## PdCuZnAl in P4mm, Li substituting for Zn, 1 in 8
r2SCAN results
a: 2.997 Å
lattice constant c: 5.949 Å
⟨d⟩ from the doped site to its 14 NNs: 2.764 Å
volume change per atom: -0.232 %

## Al6NP4As in Pm, Si incorporated on the P sublattice (site 4 of 4), 1 out of 8
r2SCAN results
a: 6.499 Å
lattice parameter b: 3.770 Å
lattice constant c: 9.348 Å
⟨d⟩ from the doped site to its 4 NNs: 2.394 Å
volume change per atom: 1.067 %

## NbS2H, P incorporated on the S sublattice in a sheet, 1 out of 18
HSE06 results
a: 3.321 Å
out-of-plane distance between the outermost atoms: 3.248 Å
⟨d⟩ from the doped site to its 6 NNs: 2.453 Å
ΔA_atom/A_atom: 0.653 %

## Nb3WC4 in R-3m, Mo incorporated on the W sublattice, 1 out of 4
r2SCAN results
a: 3.148 Å
lattice constant c: 30.79 Å
⟨d⟩ from the doped site to its 6 NNs: 2.208 Å
volume change per atom: 0.003 %

## YAu4Zn3 in R-3m
r2SCAN results
a: 4.409 Å
lattice constant c: 25.63 Å

## K3Ag3Sb2 in R-3m
HSE06 results
a: 6.238 Å
lattice constant c: 22.86 Å

## OsClBr3 in Cc
r²SCAN+rVV10 results
a: 7.223 Å
lattice parameter b: 14.33 Å
lattice constant c: 6.251 Å

## MgZn2-type ScTc2, Mg incorporated on the Sc sublattice, 1 out of 12
r2SCAN results
a: 5.216 Å
lattice constant c: 8.528 Å
⟨d⟩ from the doped site to its 16 NNs: 3.090 Å
volume change per atom: -0.219 %